| Compound | System | Theory | Remark | Result |
|---|---|---|---|---|
| bare (0001) surface of α-Al2O3 | ordered monolayer of the carboxylic acid C3H6O2 (R-COOH → RCOO* + H*, R = ethyl, H* on a surface anion) | optB88-vdW on rev-vdW-DF2 geometries | this kind of calculation missed its lab check; at one density or more, a surface atom has sunk, which raises the work function, and another form may be as low | packing density with the lowest energy per molecule (out of 2.56, 3.41 and 5.11) 3.41 molecules/nm² |
| neutral aqueous hydrolysis of In(OH)2(H2O)–AsH2 (a cluster mimicking InAs) at the In–As bond | 3 further explicit waters, in pure water, hydrolysis | DLPNO-CCSD(T)/CBS//B3LYP-D4 plus ωB97M-V/SMD solvation | this method missed its lab check; the change with temperature is unreliable; the metal has fewer neighbors than in many solids, so may react far more easily than its film; the metal may hold too few waters; ωB97M-V's barriers on metals are below measured ones | log10 of the Eyring rate per bond in s⁻¹ (80 °C, in pure water) -4.6; log10 of the Eyring rate per bond in s⁻¹ (160 °C, in pure water) -3.2 |